DFT results

Within DFT (r2SCAN), GaNa5F8 in Cmmm, no. 65 is found to have a bulk modulus K of 36 GPa.